Task: estimate the a calculation of effective masses (r2SCAN on HSE06's structure, without spin-orbit coupling) result for PbLaSbO6 (space group P312, trigonal).
Answer: hole effective mass in the lightest direction 4.00 m0, highest hole effective mass in any crystal direction 5.37 m0, energy separation between the highest and second-highest valence bands at the VBM k-point 0.12 eV, closest approach in energy of the next band to the lowest conduction band in the vicinity of the CBM 2.26 eV and minimum VB1–VB2 splitting over states near the VBM 0.00 eV

Task: estimate the a calculation of effective masses (r2SCAN on HSE06+D3's structure, without spin-orbit coupling) result for SbSeI (space group Pnma, orthorhombic).
Answer: hole effective mass in the lightest direction 0.75 m0, highest hole effective mass in any crystal direction 1.22 m0, energy separation between the highest and second-highest valence bands at the VBM k-point 0.08 eV, closest approach in energy of the next band to the lowest conduction band in the vicinity of the CBM 0.00 eV and minimum VB1–VB2 splitting over states near the VBM 0.00 eV

Task: estimate the r2SCAN result for delafossite CuInO2 (space group R-3m, rhombohedral).
Answer: hole effective mass in the lightest direction 1.99 m0, highest hole effective mass in any crystal direction 10.83 m0, energy separation between the highest and second-highest valence bands at the VBM k-point 0.73 eV, closest approach in energy of the next band to the lowest conduction band in the vicinity of the CBM 3.68 eV and minimum same-k energy spacing between the topmost valence band and the next near the valence band maximum in r²SCAN 0.32 eV

Task: estimate the a calculation of effective masses (r2SCAN on HSE06's structure, without spin-orbit coupling) result for LiAlO2 (space group I-42d, tetragonal).
Answer: hole effective mass in the lightest direction 5.63 m0, highest hole effective mass in any crystal direction 6.13 m0, energy separation between the highest and second-highest valence bands at the VBM k-point 0.28 eV, closest approach in energy of the next band to the lowest conduction band in the vicinity of the CBM 1.47 eV and minimum VB1–VB2 splitting over states near the VBM 0.00 eV